Calculated properties

[LDA] AlC2W3 in P63/mmc, sheared by +1.12% between the [11-20] and [0001] axes: D(E) averaged from about 0.4 eV below to about 0.4 eV above EF = 0.650 states/eV per atom
[PBEsol0] Li2NbO6Ta in R3: computed minimum direct band gap = 5.740 eV